Simulation summary

transition-state theory on PBEsol gives a single Sn atom adsorbed at the B step edge (triangular microfacet) of Rh(111) (remark: the same calculation in r2SCAN+rVV10 missed its lab check on barriers; only a scale, as the barrier is under 3 kT) a terrace diffusion hop rate per path at 250 °C of 8.4e+10 s⁻¹ and a terrace diffusion hop rate per path at 400 °C of 1.6e+11 s⁻¹.

transition-state theory on r2SCAN+rVV10 with PBEsol's prefactor gives a single Pt atom adsorbed at the B step edge (triangular microfacet) of Ru(0001) (remark: this method missed its lab check on barriers; the program warned about an electronic state; the slab's magnetism may be an artefact) a terrace diffusion hop rate per path at 25 °C of 2.8e+06 s⁻¹, a terrace diffusion hop rate per path at 100 °C of 4.2e+07 s⁻¹, a terrace diffusion hop rate per path at 250 °C of 9.1e+08 s⁻¹ and a terrace diffusion hop rate per path at 400 °C of 5e+09 s⁻¹.